First-principles data

According to HSE03, tetragonal Ba₂As [I4/mmm] has a density of states within about 0.2 eV of the Fermi level of 0.435 states/eV per atom.

According to DFT-r2SCAN, rhombohedral Li₇TaO₆ [R3] (+1.2% uniaxial strain along [0001]) has an energy relative to the unstrained cell of 0.635 meV/atom and a uniaxial stress, positive in tension of 1.855 GPa.

At the DFT-r2SCAN level, tetragonal ordered Zr₀.₅Ti₀.₅Al₃ [P4/mmm] shows a resistivity at 300 K of 11.3 μΩ cm.

At the DFT-PBEsol level, tetragonal Cs₃ReO₄ [I4̄2m] shows a bulk modulus of 29 GPa.

According to DFT-HSE06, tetragonal TaMnRh₂ [P4/mmm] (remark: doubtful: it relaxed to a cell whose proportions differ from the given one's by over 8%) has a formation energy of -0.65 eV/atom.

According to DFT-PBEsol, hexagonal LuCuSn [P6₃/mmc] has a density of states within about 0.2 eV of the Fermi level of 0.394 states/eV per atom.

At the DFT-PBEsol level, tetragonal LaNi₂Si₂ [I4/mmm] shows a density of states within about 0.4 eV of the Fermi level of 0.811 states/eV per atom and a highest zone-centre vibration of the computed cell of 342.1 cm⁻¹.

At the DFT-HSE06 level, BaCo2F6 [P-31m] (+2.4% uniaxial strain along [11-20], other dimensions held) shows a computed band gap of 5.07 eV.

According to DFT-PBEsol, SbAlNP [P2221] (remark: without LO-TO splitting) has a highest zone-center phonon of 775 cm-1.

According to AM05, trigonal MgHgZn₂Te₄ [P3m1] has a volume of 31.2 Å³/atom.

According to mBEEF, rhombohedral ordered MgS₀.₅Se₀.₅ [R3̄m] (at 2.5 GPa) has a volume of 18.2 Å³/atom.

According to DFT-r2SCAN, LiBiF4 [I41/amd] has a density of 6.086 g/cm³, a mean distance to the nearest neighbour of 2.341 Å, a lattice constant a of 5.403 Å, a lattice constant c of 10.91 Å and a mean distance from the Li site to its 8 nearest neighbours of 2.338 Å.

At the rSCAN level, cubic LiNbRhGa [F4̄3m] shows a computed smallest direct gap of 1.154 eV.

According to N12-SX, monoclinic Ti₂TaVC₄ [P2/m] has a density of states within about 0.2 eV of the Fermi level of 0.251 states/eV per atom.

At the r2SCAN+rVV10 level, alpha-GeS (+1.6% uniaxial strain along [001], other dimensions held) (remark: without LO-TO splitting) shows a highest zone-center phonon of 340 cm-1.

At the DFT (LDA) level, tetragonal Ba₂CdWO₆ [I4/m] shows a volume of 14.0 Å³/atom.